r2SCAN+U predicts that Y2ZnMn4Te4O24 in P-1 has an enthalpy of formation of -1.84 eV/atom. r2SCAN+rVV10 predicts that CsW2ReTe3 in P21/m has an enthalpy of formation of -0.34 eV/atom. r2SCAN+rVV10 predicts that TiFeSi in Ima2 (spin-unpolarized) has an enthalpy of formation of -0.60 eV/atom. r²SCAN gives BiTa7O19 in P-6c2 an enthalpy of formation of -2.95 eV/atom. r2SCANh gives Lu14YAgBi16O48 in P1 an enthalpy of formation of -2.39 eV/atom. r²SCAN predicts that K2AlNbO5 in Ima2 (no spin) has an enthalpy of formation of -2.73 eV/atom. optB86b-vdW gives CaSnSe2 in Cmcm an enthalpy of formation of -1.25 eV/atom. r²SCAN gives Cs2Na10Pt13Cu10 in C2/m an enthalpy of formation of -0.22 eV/atom. r2SCAN+rVV10 predicts that Mg10Sb2Te7 in Imm2 has an enthalpy of formation of -0.85 eV/atom. r²SCAN predicts that Pt4Cu4Be8H in P4/mmm (spin-unpolarized) has an enthalpy of formation of -0.38 eV/atom. GGA-PBEsol predicts that BaHfZrOs3PtAl2 in Pmmn has an enthalpy of formation of -0.56 eV/atom. r²SCAN gives Li4BaSrCaSi2N6 in C2 an enthalpy of formation of -1.07 eV/atom. r2SCAN+rVV10 predicts that Ga4Al5Sb9 in P3m1 has an enthalpy of formation of -0.22 eV/atom. LDA predicts that HgSc2Hf2N3 in P63/mmc has an enthalpy of formation of -1.76 eV/atom. r²SCAN gives Pd2FeAl in I4/mmm an enthalpy of formation of -0.50 eV/atom. HSE06+D3 predicts that HgCd2SeS2 in Cmc21 has an enthalpy of formation of -0.57 eV/atom. r²SCAN predicts that Rb2GeBr4 in Pnma has an enthalpy of formation of -1.41 eV/atom. r²SCAN gives Pd2AlGe2 in P-3m1 an enthalpy of formation of -0.29 eV/atom. r²SCAN predicts that Pd3AsS5 in P212121 has an enthalpy of formation of -0.32 eV/atom. r²SCAN gives SrNi2B2C in I4/mmm an enthalpy of formation of -0.27 eV/atom. HSE06 predicts that CsLa2PaO6 in P-3m1 has an enthalpy of formation of -3.35 eV/atom. r2SCAN+rVV10 predicts that Li2MgCl4 in Fd-3m has an enthalpy of formation of -2.13 eV/atom. HSE06 predicts that AuSc17Ga6O36 in P1 has an enthalpy of formation of -3.10 eV/atom. HSE06 predicts that AlCrTi2Ta2O12 in Cmmm has an enthalpy of formation of -2.97 eV/atom.